Computed values

Mo incorporated on the Si sublattice (site 1 of 3) in barium disilicide [Pnma, orthorhombic] (1 out of 16) was studied in DFT-LDA (remark: doubtful: the moment doesn't fit the electron count, so bands are partly filled on this k-mesh), where its total magnetization of the cell equals 1.662 Bohr magnetons and its max. atomic spin moment ms equals 0.913 Bohr magnetons.

A 2D sheet of Br₂OY₂ [C2/m, monoclinic] (1L) was studied in rVV10, where its average DOS within approximately ±0.2 eV of the Fermi level equals 0.603 states/eV per atom.

Within hybrid DFT (HSE06), the (001) surface of LaAs2 [P21/c] (20.3 Å film) is found to have a calculated Eg (direct) of 0.903 eV.

Ga5NPAs3 [Cm] was studied in DFT (PBEsol), where its calculated Eg equals 0.00 eV.

Within hybrid DFT (HSE06), the (001) surface of Ba2SrS3 [Immm] (13.2 Å film) is found to have a calculated Eg (direct) of 3.030 eV.

Within hybrid DFT (HSE06), lithium chloride [P4₂/mnm, tetragonal] is found to have a calculated Eg of 7.27 eV. Experimentally, LiCl (rock-salt, Fm-3m) has a band gap of 9.5 eV (approximate).

the AuBaNiP (100) surface [P4/nmm, tetragonal] (3.9 Å slab) was studied in hybrid DFT (HSE06), where its conduction band minimum below the vacuum level equals 4.11 eV.

Within PET-OMat-S (machine-learned potential), the ordered MgSe₀.₅Te₀.₅ (112̄0) surface [R3m, rhombohedral] (15.3 Å slab) is found to have an E_surf of 0.32 J m-2.

A neutral Nb vacancy (8-fold site) in Nb3Ru4Cu [I4/mmm] (32-atom cell) was studied in r2SCAN+D3(BJ), where its average DOS within approximately ±0.4 eV of the Fermi level equals 0.507 states/eV per atom.

Si incorporated on the As sublattice (site 3 of 5) in Al₂As₅B₄P [Cm, monoclinic] (1 out of 15) was studied in DFT (r2SCAN), where its substitutional energy equals 0.57 eV.

A 2D sheet of gold difluoride [Cmce, orthorhombic] (4-layer-thick film) was studied in HSE06+D3(BJ) (remark: doubtful), where its work function φ equals 6.32 eV.

Within DFT-LDA, the CASN (100) surface [P2₁, monoclinic] (4.9 Å slab) is found to have a conduction band minimum below the vacuum level of 1.43 eV.